Calculated properties

formula	space group	case	theory	remark	result
monoclinic ordered Ga0.5Al0.5As0.5Sb0.5 (010)	Cm, monoclinic	film 5.3 angstroms in thickness	HSE03	doubtful: it includes the strain energy of another functional's geometry	surface energy 0.2 J m-2
CmO2	Fm-3m	In substituting for Cm, 1 in 8	LDA+U	-	total magnetic moment per cell 41 Bohr magnetons; maximum site-projected spin moment 6.125 Bohr magnetons
rhombohedral ZrSc8N6	R-3, rhombohedral	neutral Zr on the Sc site (ZrSc) (3-fold site), 30-atom supercell, referenced to the pure elements	PET-MAD-S 1.6 (machine-learned potential)	-	E_f 0.4 eV
Cd3Zn2Se2Te3	Imm2	(100) surface, 6.5 Å film	optB88-vdW	-	VBM depth below vacuum 5.3 eV
tetragonal CuAg2Mg (100)	I4/mmm, tetragonal	film 10.0 angstroms in thickness	HSE06	-	calculated energy band gap 0.0 eV
tetragonal Pt3Mo	P4/mmm, tetragonal	-	r2SCAN+SOC	-	average DOS within approximately ±0.4 eV of the Fermi level 0.799 states/eV per atom
orthorhombic Pt8Cr2V (001)	Immm, orthorhombic	film 17.3 angstroms in thickness	r2SCAN	-	⟨dNN⟩ 2.632 Å; slab thickness between the outermost nuclei 15.33 Å; shortest interatomic distance d_min 2.565 Å
trigonal In2Au2Co	P3m1, trigonal	Ga at the Au position (GaAu) (11-fold site), 1 out of 12	PBEsol	doubtful	electron spin polarization in an energy window around EF -44.18 %; total magnetic moment per cell 5.973 Bohr magnetons
tetragonal Ga2InAs2Sb (100)	I-4m2, tetragonal	film 4.2 angstroms in thickness	HSE12	-	VBM depth below vacuum 5.4 eV
rhombohedral FeLa2LiO6	R-3, rhombohedral	Pt at the Li position (PtLi), 1 out of 4	r2SCAN	not the ground state; doubtful	substitution energy 2.8 eV
orthorhombic AlTa3 (010)	Cmcm, orthorhombic	film 9.5 angstroms in thickness	HISS+SOC	doubtful: it includes the strain energy of another functional's geometry	surface energy 3.0 J m-2
Ba2ZnO3	C2/c	Co substituting for Zn, 1 in 4	r2SCAN+rVV10	-	calculated largest gap near EF 1.463 eV; calculated energy separation between the highest filled and lowest empty states 1.463 eV
AuHf	P4/nmm	-	PET-MAD-S 1.6 (machine-learned potential)	-	V/N 19 A^3/atom
tetragonal AgAuCa6	I4/mmm, tetragonal	-	PBEsol	-	lowest zone-center optical phonon frequency (negative if imaginary) 47.02 cm-1
orthorhombic Cu2NiO4	Fddd, orthorhombic	Pd at the Ni position (PdNi), 1 out of 4	HSE06	doubtful: it includes the strain energy of another functional's geometry	substitution energy 2.9 eV
trigonal Al2YInN4	P3m1, trigonal	Ge at the Al position (GeAl) (site 1 of 2), (0001) biaxial strain ε∥ = +3% (ordered-cell indexing), 1 of 8 sublattice sites	HSE06	-	calculated largest gap near EF 1.889 eV; calculated energy separation between the highest filled and lowest empty states 0.000 eV
orthorhombic Na2CsH3	Immm, orthorhombic	-	SevenNet-l3i5 (machine-learned potential)	-	formation enthalpy -0.2 eV per atom
hexagonal Ti3AsSe3 (0001)	P63/m, hexagonal	film 8.8 angstroms in thickness	rMS-RPBEl	doubtful: it includes the strain energy of another functional's geometry	surface energy 0.8 J m-2
hexagonal InAg2Ca (10-10)	P63/mmc, hexagonal	film 4.1 angstroms in thickness	PBEsol	-	calculated energy band gap 0.0 eV
BiYO2I2	-	Te at the I position (TeI) (next to 1 Bi, 4 I, 4 O and 4 Y) in a sheet, 1 out of 8	PBEsol	doubtful	electron work function 6.0 eV
trigonal Al2Cu3CoHf2	P3m1, trigonal	neutral vacant Co site (VCo), supercell of 32 atoms	HSEsol	-	average DOS within approximately ±0.4 eV of the Fermi level 0.371 states/eV per atom
rhombohedral CuLa2Si	R3m, rhombohedral	neutral Si self-interstitial (Si_{i}), 32-atom supercell, referenced to the pure elements	HSE06	doubtful: it includes the strain energy of another functional's geometry	E_f -1.0 eV
monoclinic SnPdSe3	C2/m, monoclinic	neutral vacant Pd site (VPd), 30-atom supercell, referenced to the pure elements	PBEsol	doubtful: it includes the strain energy of another functional's geometry	E_f 2.1 eV
Sc5In3N8	Cmmm	neutral F interstitial, 32-atom cell	r2SCAN	-	maximum host-atom displacement Δr_max 0.393 Å